## S2 Sc1 Se3 Si1 Y5 in Cm, monoclinic
PET-MAD-S 1.6 (machine-learned potential) results
Debye temperature from elastic wave velocities: 347.8 K

## Mg2Au9 in C2/m
DFT (PBEsol) results
Debye temperature from elastic wave velocities: 193.7 K

## Ag3 Fe5 Ni1 Pt1 in Pmm2, orthorhombic
EAM (force field) results
Debye temperature from elastic wave velocities: 281.7 K

## La1 O3 Y1 in C2/m, monoclinic
HISS results
Debye temperature from elastic wave velocities: 386.9 K

## ordered Sc0.25Al0.75N in P-43m, cubic
r2SCAN meta-GGA results
Debye temperature from elastic wave velocities: 764.9 K

## Al1 As3 In2 in C222_1, orthorhombic
PET-OMAD-S (machine-learned potential) results
Debye temperature from elastic wave velocities: 257.8 K

## Bi8 O3 S9 in P1, triclinic
MACE-MPA-0 (machine-learned potential) results
Debye temperature from elastic wave velocities: 104.0 K

## La1 Na2 S2 Te2 Y1 in P2/m, monoclinic
PET-OMat-S (machine-learned potential) results
Debye temperature from elastic wave velocities: 230.6 K